DFT results

Formula & Space group & System & Functional & Result \\
\hline
jeppeite (K2Ti6O13) & C2/m & element: O, site: O7 & BSE on r2SCAN & E_CBM − E_peak for the first O K-edge XANES peak (BSE) 1.0 eV; O K-edge linear dichroism 2.30 Mb \\
MgCN2 & R-3m & - & DFT-r2SCAN & theoretical band-gap energy 4.29 eV \\